Calculated properties

r²SCAN gives CaIn2 (P63/mmc) an E_form of -0.6 eV atom⁻¹. r²SCAN predicts that Sc₃Co₂Si₃ (Cmcm) has a D_calc of 4.50 g/cm^3, a signed distance to the hull of all other phases (positive above) of 5 meV per atom, an atomisation energy per atom of 5.23 eV atom⁻¹ and a DOS at EF of 0.39 per eV per atom. r2SCAN+rVV10 gives Eu2Zn2As3 (C2/m) a maximum local magnetic moment of 6.81 μ_B, a saturation magnetisation μ_0M_s of 1.04 T, a spin polarization ratio at the Fermi energy (absolute value) of 52 % and an energy of the lowest non-ferromagnetic order relative to the ferromagnetic state of 5 meV per magnetic atom. HSE predicts that NH₄BAsO₄F (Cc) has a calculated min. direct gap of 6.85 eV and a calculated band-gap energy (incl. SOC) of 6.85 eV. r²SCAN predicts that the (310) face of Ni₃Ge₄ (C2/m) (without spin polarization) has a surface energy of 1.2 J/m2. r²SCAN gives the (301) face of Pt₈Cd (I4/mmm) a surface energy of 1.6 J/m2. r²SCAN gives the (100) face of Ti₄Pb (I4/m) a work function Φ of 3.4 eV. r²SCAN gives Ca₂Pd₃Cu (R3̄m) an incompressibility of 98 GPa.